First-principles data

| Formula | Space group | System | Method | Remark | ⁷³Ge quadrupolar coupling constant [MHz] | Voronoi atomic spin population ρ [electrons] |
|---|---|---|---|---|---|---|
| rutile GeO2 | P42/mnm | defect pair of nitrogen substituting for oxygen and nitrogen substituting for oxygen (NO–NO), charge +1, spin 1/2, about C1 symmetry, nucleus: Ge with 4 O at 1.78 to 1.91 Å and 2 N at 1.92 Å, 1.92 Å from the atom with the most spin | PBEsol on HSE06 geometries | this charge is never the stable one | -28.2 | 0.006 |